According to HSE06+rVV10 on r2SCAN+rVV10 geometries, one Cu atom on free-standing graphene with a six-atom hole (one ring) whose 6 rim atoms are replaced by O (remark: the same calculation in r2SCAN+rVV10 missed its lab check) has an E_ads at the most favorable site, referenced to the isolated atom, positive for binding of 0.25 eV, a transition-state energy for penetration relative to the free atom of 0.00 eV, a ΔE_min (ref. adatom on pristine sheet) of 0.00 eV and a transition-state energy for passing through the sheet, relative to an adatom on the pristine sheet of 0.25 eV. At the rev-vdW-DF2 on r2SCAN+rVV10 geometries level, one Na adatom on freestanding perfect h-BN monolayer with the in-plane lattice expanded by 2% biaxially (remark: the same calculation in r2SCAN+rVV10 missed its lab check) shows an E_ads at the most favorable site, referenced to the isolated atom, positive for binding of 0.15 eV and a transition-state energy for penetration relative to the free atom of 9.07 eV. At the RPBE on r2SCAN+rVV10 geometries level, one Au atom on free-standing monolayer 1H-WSe2 with a vacancy of one W and three of its Se neighbours (cut from the upper face) (remark: the same calculation in r2SCAN+rVV10 missed its lab check) shows an E_ads at the most favorable site, referenced to the isolated atom, positive for binding of 2.34 eV, a transition-state energy for penetration relative to the free atom of -1.97 eV, a ΔE_min (ref. adatom on pristine sheet) of -2.09 eV and a transition-state energy for passing through the sheet, relative to an adatom on the pristine sheet of -1.72 eV. At the PBEsol on rescaled r2SCAN geometries level, a pair of Al atoms, each substituting for Ru, in Ru in P6_3/mmc (96-site cell, d_pair = 2.74 Å, site-to-site distance 2.65 Å, 4 host neighbors in common) (remark: the same calculation in r2SCAN missed its lab check on indium's pairs in Cu and Ag; the interaction reaches far, so further shells and periodic images may matter) shows an E_bind (> 0 attractive, < 0 repulsive) of 0.090 eV. At the rev-vdW-DF2 on r2SCAN+rVV10 geometries level, single Cu atom on free-standing ML 1H-WSe2 with one empty Se column (remark: the same calculation in r2SCAN+rVV10 missed its lab check) shows an E_ads at the most favorable site, referenced to the isolated atom, positive for binding of 2.51 eV, a transition-state energy for penetration relative to the free atom of -0.06 eV, a ΔE_min (ref. adatom on pristine sheet) of -1.52 eV and a transition-state energy for passing through the sheet, relative to an adatom on the pristine sheet of 0.93 eV. At the r2SCAN+rVV10 level, one Na atom on a substrate-free 1T-PtS2 single layer with an isolated S vacancy in the upper atomic plane of S (remark: this method missed its lab check) shows an E_ads at the most favorable site, referenced to the isolated atom, positive for binding of 2.67 eV, a transition-state energy for penetration relative to the free atom of 0.72 eV, an energy relative to bulk Na at its deepest site of -1.54 eV, a saddle-point energy for Na permeation through the sheet, relative to bulk Na of 1.85 eV, a ΔE_min (ref. adatom on pristine sheet) of -0.77 eV and a transition-state energy for passing through the sheet, relative to an adatom on the pristine sheet of 2.63 eV. According to PBEsol on rescaled r2SCAN geometries, the complex of an interstitial N atom and a substitutional S_Cu defect in Cu in Fm-3m (108-atom host supercell) (remark: not checked against measurements) has a maximum binding energy among the configurations examined (attraction positive) of 0.136 eV. At the HSE06+rVV10 on r2SCAN+rVV10 geometries level, one Al atom on defect-free freestanding single-layer 1T-HfSe2 (remark: the same calculation in r2SCAN+rVV10 missed its lab check) shows an E_ads at the most favorable site, referenced to the isolated atom, positive for binding of 2.33 eV.